## orthorhombic CuNaCl<sub>3</sub> in Pnma
r2SCAN results
net magnetic moment μ: 0.00 μ_B/atom

## cubic Ir<sub>3</sub>Fe in Pm-3m
PBE results
net magnetic moment μ: 0.00 μ_B/atom

## hexagonal V<sub>2</sub>Cs<sub>3</sub>Cl<sub>9</sub> in P6<sub>3</sub>/mmc
r2SCAN+U results
remark: the magnetic order is undecided
net magnetic moment μ: 0.00 μ_B/atom

## trigonal Y<sub>4</sub>Ge<sub>2</sub>BrCl<sub>3</sub> in P3m1
HSEsol results
net magnetic moment μ: 0.00 μ_B/atom

## orthorhombic Ga<sub>2</sub>IrY in Cmcm
r2SCAN results
net magnetic moment μ: 0.00 μ_B/atom

## clinopyroxene manganese metagermanate
r2SCAN+U+rVV10 results
net magnetic moment μ: 0.00 μ_B/atom

## rhombohedral Sc<sub>3</sub>Te<sub>4</sub> in R3m
r2SCAN+rVV10 results
net magnetic moment μ: 0.00 μ_B/atom

## Ca3Mn2Ni7 in R-3m
r2SCAN results
net magnetic moment μ: 0.84 μ_B/atom

## orthorhombic CdBiO<sub>2</sub>I in Cmcm
HSE06 results
net magnetic moment μ: 0.00 μ_B/atom

## tetragonal Cd<sub>2</sub>Pt<sub>2</sub>Eu in I4/mmm
r2SCAN results
net magnetic moment μ: 1.39 μ_B/atom

## monoclinic Ba<sub>2</sub>MnO<sub>5</sub>C in Pc
r2SCAN results
net magnetic moment μ: 0.00 μ_B/atom

## monoclinic Mo<sub>2</sub>NaO<sub>4</sub> in P2<sub>1</sub>/m
r2SCAN+rVV10 results
net magnetic moment μ: 0.00 μ_B/atom

## cubic Co<sub>2</sub>Mo<sub>4</sub>N in Fd-3m
r2SCAN results
remark: the magnetic order is undecided
net magnetic moment μ: 0.33 μ_B/atom

## cubic scandium fluoride in Pm-3m
PBE results
net magnetic moment μ: 0.00 μ_B/atom

## Ca4Cu3Zn5 in Pm
r2SCAN results
net magnetic moment μ: 0.00 μ_B/atom

## As2Te in P-3m1
r2SCAN+rVV10 results
net magnetic moment μ: 0.00 μ_B/atom

## TlAlF6 in P-31c
PBE0 results
net magnetic moment μ: 0.00 μ_B/atom

## tetragonal Tm<sub>2</sub>CO in I4<sub>1</sub>/amd
r2SCAN results
remark: 4f moments left out
net magnetic moment μ: 0.00 μ_B/atom

## SrMgSnS4 in Ama2
r2SCAN+rVV10 results
net magnetic moment μ: 0.00 μ_B/atom

## tetragonal Sr<sub>2</sub>RbCl<sub>5</sub> in I4/mcm
r2SCAN+rVV10 results
net magnetic moment μ: 0.00 μ_B/atom

## monoclinic Co<sub>2</sub>O<sub>2</sub>(SO<sub>4</sub>)·3H<sub>2</sub>O in C2/c
r2SCAN+rVV10 results
net magnetic moment μ: 0.00 μ_B/atom

## RhVO4 in Pnc2
r2SCAN results
net magnetic moment μ: 0.00 μ_B/atom

## rhombohedral Ca<sub>9</sub>Li in R-3m
r2SCAN results
net magnetic moment μ: 0.00 μ_B/atom

## orthorhombic AuNaTe in Pmma
rev-vdW-DF2 results
net magnetic moment μ: 0.00 μ_B/atom